[PBE] Er3O4Br (space group Cmcm) (remark: 4f moments left out): net magnetic moment = 0.00 μB per atom
[r²SCAN] Pt2NiCo (space group P4/mmm): density = 15.84 g/cm³, energy above competing phases = -10 meV/atom, cohesive energy = 5.33 eV/atom, states at Fermi level = 0.72 per eV per atom
[r²SCAN] Ir2WB3 (space group R32): density = 15.55 g/cm³, energy above competing phases = 151 meV/atom, cohesive energy = 7.00 eV/atom, states at Fermi level = 0.37 per eV per atom
[HSE06] TiPbO3 (space group R-3): computed least direct gap = 3.58 eV